Q: What does RPBE on rev-vdW-DF2 geometries give for single titanium adatom on suspended monolayer TaS₂ (1H polytype) without defects (remark: the same calculation in r2SCAN+rVV10 missed its lab check)?
A: The −ΔE_ads at the most stable site, relative to the free atom is 5.79 eV and the energy at the top of the pass-through barrier, relative to the atom far from the sheet is -2.15 eV.

Task: estimate the rev-vdW-DF2 on r2SCAN+rVV10 geometries result for F/h-BN (one atom on a pristine free-standing monolayer) (remark: barely checked against measurements).
Answer: energy required to remove the atom from its most stable site to the free-atom state 2.08 eV and energy relative to ½ F2 (at its deepest site) -0.91 eV

Q: What does RPBE on r2SCAN+rVV10 geometries give for single antimony adatom on suspended monolayer GaS without defects (remark: the same calculation in r2SCAN+rVV10 missed its lab check)?
A: The −ΔE_ads at the most stable site, relative to the free atom is -0.09 eV and the energy at the top of the pass-through barrier, relative to the atom far from the sheet is 3.09 eV.

Task: estimate the r2SCAN+rVV10 result for single Ag atom on freestanding monolayer 1H-MoSe₂ with one Mo and its six coordinating Se atoms removed (remark: this method missed its lab check; the empty opening is metastable).
Answer: −ΔE_ads at the most stable site, relative to the free atom 4.21 eV, relative energy of the deepest site (zero: Ag atom in its bulk) -1.05 eV and most favourable site energy, adatom on the perfect sheet taken as zero -3.37 eV

Q: What does rev-vdW-DF2 on r2SCAN+rVV10 geometries give for one manganese atom on an unsupported hexagonal BN monolayer with a 21.8° tilt boundary of five- and seven-membered rings, with B-B bonds (remark: the same calculation in r2SCAN+rVV10 missed its lab check)?
A: The −ΔE_ads at the most stable site, relative to the free atom is 0.34 eV, the energy at the top of the pass-through barrier, relative to the atom far from the sheet is 1.57 eV, the most favourable site energy, adatom on the perfect sheet taken as zero is -0.18 eV and the relative energy of the pass-through transition state (zero: adatom on pristine sheet) is 1.73 eV.

Task: estimate the r2SCAN result for the S_Cu–S_Cu defect pair in copper [Fm3̄m] (supercell of 108 sites, pair distance 4.45 Å, ideal sites 4.37 Å apart, 2 shared host neighbours) (remark: this method missed its lab check on indium's pairs in Cu and Ag; the interaction reaches far, so further shells and periodic images may matter).
Answer: binding energy of the complex (positive if association is favoured) -0.087 eV

Q: What does RPBE on r2SCAN+rVV10 geometries give for single Ag atom on suspended single-layer 1T-ZrS₂ with one V_S in the top face (remark: the same calculation in r2SCAN+rVV10 missed its lab check)?
A: The −ΔE_ads at the most stable site, relative to the free atom is 1.81 eV, the energy at the top of the pass-through barrier, relative to the atom far from the sheet is 1.16 eV, the most favourable site energy, adatom on the perfect sheet taken as zero is -0.94 eV and the relative energy of the pass-through transition state (zero: adatom on pristine sheet) is 2.03 eV.

Task: estimate the HSE06+rVV10 on r2SCAN+rVV10 geometries result for one W atom on free-standing monolayer h-BN with a four-atom hole (one B and its three neighbours) (remark: the same calculation in r2SCAN+rVV10 missed its lab check).
Answer: −ΔE_ads at the most stable site, relative to the free atom 3.57 eV and most favourable site energy, adatom on the perfect sheet taken as zero -3.24 eV

Task: estimate the rev-vdW-DF2 on r2SCAN+rVV10 geometries result for one Cu atom on free-standing monolayer 1H-WSe2 with two neighbouring empty Se columns (remark: the same calculation in r2SCAN+rVV10 missed its lab check).
Answer: −ΔE_ads at the most stable site, relative to the free atom 2.96 eV, energy at the top of the pass-through barrier, relative to the atom far from the sheet -1.60 eV, most favourable site energy, adatom on the perfect sheet taken as zero -1.97 eV and relative energy of the pass-through transition state (zero: adatom on pristine sheet) -0.61 eV

Q: What does HSE06+rVV10 on r2SCAN+rVV10 geometries give for one nickel atom on a free-standing, defect-free graphene sheet (remark: the same calculation in r2SCAN+rVV10 missed its lab check)?
A: The −ΔE_ads at the most stable site, relative to the free atom is 0.57 eV and the energy at the top of the pass-through barrier, relative to the atom far from the sheet is 8.62 eV.

Task: estimate the RPBE on r2SCAN+rVV10 geometries result for lone Zr adatom on a suspended 1H-MoS₂ sheet, one layer thick, where the three S columns around one ring are vacant (remark: the same calculation in r2SCAN+rVV10 missed its lab check).
Answer: −ΔE_ads at the most stable site, relative to the free atom 6.84 eV, energy at the top of the pass-through barrier, relative to the atom far from the sheet -4.06 eV, most favourable site energy, adatom on the perfect sheet taken as zero -4.31 eV and relative energy of the pass-through transition state (zero: adatom on pristine sheet) -1.53 eV

Q: What does HSE06+rVV10 on r2SCAN+rVV10 geometries give for single gallium adatom on suspended monolayer GaSe without defects (remark: the same calculation in r2SCAN+rVV10 missed its lab check; may not be converged)?
A: The −ΔE_ads at the most stable site, relative to the free atom is 0.81 eV and the energy at the top of the pass-through barrier, relative to the atom far from the sheet is 0.71 eV.

Q: What does RPBE on r2SCAN+rVV10 geometries give for one Ni atom on free-standing pristine monolayer GaSe (remark: the same calculation in r2SCAN+rVV10 missed its lab check)?
A: The −ΔE_ads at the most stable site, relative to the free atom is 3.25 eV and the energy at the top of the pass-through barrier, relative to the atom far from the sheet is -1.90 eV.

Q: What does HSE06+rVV10 on r2SCAN+rVV10 geometries give for single Cr atom on free-standing graphene with a six-atom vacancy (one ring removed) whose 6 edge atoms are each terminated by one H (remark: the same calculation in r2SCAN+rVV10 missed its lab check)?
A: The −ΔE_ads at the most stable site, relative to the free atom is 0.42 eV, the energy at the top of the pass-through barrier, relative to the atom far from the sheet is 1.34 eV, the most favourable site energy, adatom on the perfect sheet taken as zero is -0.17 eV and the relative energy of the pass-through transition state (zero: adatom on pristine sheet) is 1.59 eV.

Q: What does HSE06+rVV10 on r2SCAN+rVV10 geometries give for one Ti atom on free-standing pristine monolayer 1T-HfS2 (remark: the same calculation in r2SCAN+rVV10 missed its lab check; may not be converged)?
A: The −ΔE_ads at the most stable site, relative to the free atom is 3.79 eV and the energy at the top of the pass-through barrier, relative to the atom far from the sheet is -0.43 eV.

Q: What does rev-vdW-DF2 on r2SCAN+rVV10 geometries give for one Sn atom on free-standing monolayer 1T-TiS2 with two S vacancies, one in each face and as close as they can be (remark: the same calculation in r2SCAN+rVV10 missed its lab check; includes a lasting relaxation of the sheet; the empty opening is metastable)?
A: The −ΔE_ads at the most stable site, relative to the free atom is 3.35 eV, the energy at the top of the pass-through barrier, relative to the atom far from the sheet is -1.76 eV, the most favourable site energy, adatom on the perfect sheet taken as zero is 0.17 eV and the relative energy of the pass-through transition state (zero: adatom on pristine sheet) is 1.76 eV.